First-principles data

crystal & symmetry & case & method & remark & result \\
\hline
W3TiSe4Te4 & Pmm2 & - & rev-vdW-DF2 & - & DOS within ~0.4 eV of EF 0.402 states/eV per atom \\
Sc6Li2CdGa3 & Immm & - & HSE06 hybrid DFT & - & DOS within ~0.4 eV of EF 0.540 states/eV per atom; energy relative to the composition-weighted average of Sc2CdGa and Sc2LiGa in their Fm-3m forms -8.513 meV atom⁻¹ \\
Mn3PtC & P-4m2 & on the lattice of Mn3PtN & PBEsol+SOC & - & DOS within ~0.4 eV of EF 0.743 states/eV per atom; highest spin magnetic moment among all atomic sites 2.475 Bohr magnetons; maximum absolute m_orb over all atomic sites 0.061 Bohr magnetons \\
MgCuZn2Se4 & I-42m & - & HSE06 hybrid DFT & - & DOS within ~0.4 eV of EF 0.484 states/eV per atom \\
La4Pb3GeO4 & I4mm & - & r2SCAN meta-GGA & doubtful & DOS within ~0.4 eV of EF 0.307 states/eV per atom \\
B2 rhodium aluminide & Pm-3m, no. 221 & - & OFR2 & - & DOS within ~0.4 eV of EF 0.343 states/eV per atom \\
tetragonal Hg3Mg3S4Se2 & P4mm, no. 99 & - & r2SCAN+SOC & - & DOS within ~0.4 eV of EF 0.203 states/eV per atom \\
tetragonal NiRhHg4 & I4/mmm, no. 139 & - & r2SCAN meta-GGA & - & DOS within ~0.4 eV of EF 0.411 states/eV per atom; modulus of rigidity (Hill average) 40.87 GPa; VRH-averaged elastic modulus E 107.6 GPa; maximum zone-centre vibrational frequency of the computational cell 207.7 cm⁻¹; Poisson's ratio (Hill) 0.316; polycrystalline P-wave velocity 3.421 km s⁻¹ \\
orthorhombic Ni4Pt4SrBa3 & Pmm2, no. 25 & - & DFT-LDA & - & DOS within ~0.4 eV of EF 0.622 states/eV per atom \\
monoclinic HfBaP2 & C2/m, no. 12 & - & DFT-LDA & - & DOS within ~0.4 eV of EF 0.223 states/eV per atom \\
tetragonal CuTi2Zr3 & P4/mmm, no. 123 & - & SCAN & - & DOS within ~0.4 eV of EF 1.133 states/eV per atom \\
orthorhombic PdSrAs & Cmcm, no. 63 & - & AM05 & doubtful & DOS within ~0.4 eV of EF 0.620 states/eV per atom \\
rhombohedral Sn6AuNi5 & R-3, no. 148 & - & DFT-LDA & - & DOS within ~0.4 eV of EF 0.469 states/eV per atom \\
hexagonal AlAuZr & P-6m2, no. 187 & - & rev-vdW-DF2 & - & DOS within ~0.4 eV of EF 0.584 states/eV per atom \\
Ta5NbC6 & P-62m & - & r2SCAN meta-GGA & - & DOS within ~0.4 eV of EF 0.507 states/eV per atom; maximum zone-centre vibrational frequency of the computational cell 824.7 cm⁻¹ \\
monoclinic La6As2SbBi3 & C2/m, no. 12 & - & HSE06 hybrid DFT & - & DOS within ~0.4 eV of EF 0.108 states/eV per atom \\